compound; space group; method; result
KAuI3; P21/c; hybrid DFT (HSE06); calculated band gap 0.8 eV
Ni₇P₃; R3̄, #148; DFT (r2SCAN); "electrons per atom (filled shells, Ni 3d) 8.9; band centre from the Fermi level (filled shells, Ni 3d) -2.33 eV; electrons per atom (filled shells, P 3p) 3.8; band centre from the Fermi level (filled shells, P 3p) -5.79 eV"
Sc₃Te₂Se; C2/m, #12; DFT (r2SCAN); states at the Fermi level 0.40 per eV per atom
BaPd₁₂B₆; R3̄m, #166; DFT (r2SCAN); "nearest neighbours (Pd–B) 2.18 Å; nearest neighbours (Ba–Pd) 3.45 Å"
Mg2CoNi2Zn5; P4/mbm; DFT (r2SCAN); "mean Bader charge (Mg) 1.58 e; mean Bader charge (Co) -0.08 e; mean Bader charge (Ni) -0.95 e; mean Bader charge (Zn) -0.24 e"
Cs₅P₂I₂; Cmce, #64; r2SCAN+rVV10; "other spins edge below the valence band top 0.18 eV; other spins edge above the conduction band bottom 1.12 eV"
KGaAsH; P3m1, #156; DFT (r2SCAN); "quadrupole coupling size (Ga) 12.1 MHz; highest NQR line (Ga) 6.07 MHz; field gradient Vzz (As) -13.7 ×10²¹ V/m²; field gradient's asymmetry (As) 0.00; quadrupole coupling size (As) 103 MHz; highest NQR line (As) 51.5 MHz"
CaNiSn₃; Cmmm, #65; DFT (r2SCAN); resistivity times mean free path along worst axis 57.3 ×10⁻¹⁶ Ω m²
K2Ag2MgCl6; R-3m; hybrid DFT (HSE06); "calculated least direct gap 4.11 eV; calculated band gap with spin-orbit coupling 4.04 eV"
BSe; R3m, #160; r2SCAN+rVV10; "electron density of states mass 1.7 m_e; effective density of conduction states at 300 K 5.6e+19 per cm³; distance to the next conduction band 0.84 eV; hole mass 0.60 m_e; hole density of states mass 1.0 m_e; effective density of valence states at 300 K 2.6e+19 per cm³"
Ca4Mg3Ga; P4/mmm; DFT (r2SCAN); bulk modulus 30 GPa
CuSi; Pnma, #62; DFT (r2SCAN); "permittivity at 633 nm (ε1) 20; permittivity at 633 nm (ε2) 31"